First-principles data

Task: estimate the PET-OMat-S (machine-learned potential) result for SrAg2P [No. 119].
Answer: E_f -0.4 eV per atom

Q: What does hybrid DFT (HSE06) give for TiZr4Zn3 [No. 123]?
A: The N(E) within ~0.2 eV of EF is 0.596 states/eV per atom.

Q: What does HISS give for MnCd3Se4 [P-42m]?
A: The hole conductivity effective mass (directional harmonic mean) is 0.394 m₀ and the highest spin moment of any atom is 4.607 Bohr magnetons.

Task: estimate the SevenNet-0 (machine-learned potential) result for SrCaO4 [P2/c].
Answer: transverse wave speed cT in a polycrystalline solid 3.084 km/s and ΘD (elastic) 424.4 K

Q: What does MACE-MPA-0 (machine-learned potential) give for InBNAs [No. 160]?
A: The single-crystal elastic constant C11 is 111.2 GPa, the single-crystal elastic constant C12 is 87.17 GPa, the single-crystal elastic constant C13 is -0.98 GPa, the single-crystal elastic constant C33 is 60.14 GPa and the single-crystal elastic constant C44 is -9.96 GPa.

Q: What does PET-OMat-S (machine-learned potential) give for Co3IrGe4 [No. 6] (remark: doubtful: it relaxed to a cell whose proportions differ from the given one's by over 8%)?
A: The atomic volume is 14 Å3/atom.

Task: estimate the WC result for LiC2N2Br [No. 12].
Answer: E_f 0.2 eV per atom

Task: estimate the DFT (r2SCAN) result for ScTlSnBr6 [No. 149].
Answer: atomic volume 36 Å3/atom

Q: What does hybrid DFT (HSE06) give for CaMgAsO4F [C2/c] (at 8 GPa)?
A: The calculated bandgap is 6.7 eV.

Q: What does DFT (PBEsol) give for ordered GaAs0.75Sb0.25 [No. 156]?
A: The calculated bandgap is 0.0 eV.
In the lab, GaAs0.75Sb0.25 (alloy, F-43m) shows a band gap of 1.08 eV (film, 300 K, photoemission).

Task: estimate the vdW-DF3-opt1 result for LaRh2B2O [No. 139] (shear strain of +3% between the [110] and [001] directions).
Answer: calculated bandgap 0.0 eV

Q: What does SevenNet-l3i5 (machine-learned potential) give for ordered In0.4Ga0.6N [No. 119]?
A: The E_f is -0.2 eV per atom.